ScGeS [P4/nmm] by MACE-MPA-0 (machine-learned potential) → bulk modulus 80 GPa
ordered Na2Se0.25S0.75 [Pm-3m] by PET-MAD-S 1.6+D3(BJ) (machine-learned potential) → bulk modulus 29 GPa
ScIn2N3 [P3m1] by PET-MAD-S 1.6 (machine-learned potential) → bulk modulus 135 GPa
antiperovskite La3InO [Pm-3m] by PBEsol → bulk modulus 73 GPa
BiAlSb2S6 [R3m] by SevenNet-l3i5+D3(BJ) (machine-learned potential) → bulk modulus 42 GPa
Cd2HgZnTe4 [P-4m2] by PET-MAD-S 1.6 (machine-learned potential) → bulk modulus 40 GPa
RbKLiAs [P21/m] by MACE-MPA-0 (machine-learned potential) → bulk modulus 15 GPa
Ba2GaTe4 [P21/m] by PBEsol → bulk modulus 28 GPa